Crystal & Symmetry & Case & expt. & Functional & Remark & Theoretical bandgap [eV] \\
\hline
tetragonal Mg$_2$SSe & #115 & -1.2% uniaxial strain along [001] & - & DD-PBE0 & - & 4.4 \\
Ba2SnO4 & Fmmm & on the lattice of Sr2SnO4 & - & GGA-PBEsol & - & 3.5 \\
rhombohedral AsCrF$_6$ & #148 & - & - & GGA-PBEsol & - & 1.5 \\
Mo4SeTe7 & Cm & - & - & HSE12s & - & 1.0 \\
trigonal Fe$_7$Al$_2$ & #164 & +2.4% biaxial strain in the (0001) plane & - & HSE & - & 0.0 \\
rhombohedral Sc$_2$S$_3$ (scandium sesquisulfide) & #148 & - & Sc2S3 (Fddd): band gap 2.78 eV & r²SCAN & - & 1.8 \\
rhombohedral Mg$_3$Zn$_2$S$_3$Se$_2$ & #160 & -2.25% uniaxial strain along [1-100] & - & AM05+U & - & 2.2 \\
orthorhombic Ag$_2$O$_3$ (disilver trioxide) & #43 & +3% uniaxial strain along [001], other dimensions held & - & r²SCAN+D4+SOC & - & 0.7 \\
tetragonal Hf$_3$TiCN$_3$ & #123 & on the lattice of Hf3ZrCN3 & - & GGA-PBEsol & - & 0.0 \\
Zr2BiSb & R3m & -1.5% uniaxial strain along [0001] & - & HSE & - & 0.0 \\
tetragonal In$_5$PAs$_4$ & #119 & - & - & mTASK & - & 0.8 \\
TlHSe & I4mm & - & - & HSE & - & 2.0 \\
monoclinic Mg$_2$ZnAl$_6$ & #12 & - & - & HSE & - & 0.0 \\
Ca2IrO3 & Immm & - & - & r²SCAN-L & - & 0.0 \\
zinc-blende magnesium telluride & - & -3.6% uniaxial strain along [001], other dimensions held & unstrained MgTe (zincblende, F-43m): band gap 3.4 eV (direct, low temperature) & mTASK & - & 4.6 \\
InAsSSe3 & P1 & - & - & r²SCAN0 & - & 3.2 \\
hexagonal CdZrAg & #194 & - & - & HSE & - & 0.0 \\
orthorhombic BaPtTlSn$_2$ & #44 & - & - & vdW-DF3-opt1 & - & 0.0 \\
trigonal Sn$_2$GeS$_5$Se & #156 & on the lattice of Sn2PtS5Se & - & r²SCAN & - & 0.6 \\
rhombohedral Ag$_2$ZrTeO$_6$ & #146 & - & - & RS-DDH+SOC & - & 3.1 \\
trigonal Sc$_2$CH$_2$ & #164 & - & - & HSE & - & 0.0 \\
Cd2PbS2Se & P1 & on the lattice of Cd2HgS2Se & - & GLLB-SC & - & 1.5 \\
alpha-germanium(II) sulfide & - & +1.5% shear strain between [010] and [100] & unstrained GeS (Pnma): band gap 1.7 eV (approximate value) & optB88-vdW & - & 1.3 \\
monoclinic Cu$_2$ZrTe$_3$ & #12 & at 2 GPa & - & GGA-PBEsol & - & 0.0 \\
orthorhombic CaCdZn$_2$S$_4$ & #38 & - & - & GGA-PBEsol & - & 1.7 \\
cubic BaSrCrTaO$_6$ & #216 & - & - & PBEsol+SOC & not the ground state & 0.8 \\
monoclinic NaC$_2$O$_2$ & #12 & - & - & HSE & - & 3.5 \\
HfSiCSn & P3m1 & on the lattice of GeSiCSn & - & HSE & - & 0.0 \\
tetragonal Ba$_4$Hf$_3$O$_{10}$ & #139 & - & - & r²SCAN0 & - & 6.3 \\
monoclinic Ca$_2$ZrGeN$_4$ & #10 & at 4 GPa & - & HSE & - & 1.7 \\
In5B2Sb7 & I-4m2 & - & - & HSE & - & 0.0 \\
Zr3TiBi2As2 & P3m1 & - & - & GGA-PBEsol & - & 0.0 \\